When La8Ge5Se [I-4] is calculated with DFT (r2SCAN), the bulk modulus B is 54 GPa.